hafnium metal in P6₃/mmc, interstitial ruthenium diffusion; r2SCAN (remark: this method missed its lab check; a lower path may be missing); highest saddle-point energy relative to the substitutional solute: 1.64 eV